Calculated properties

Task: estimate the PBE0@PBE result for In2TeSe (space group Cm).
Answer: theoretical band gap 1.29 eV

Q: What does HSEsol give for a nanosheet of ordered MoS₁.₅Se₀.₅?
A: The theoretical band gap is 2.23 eV.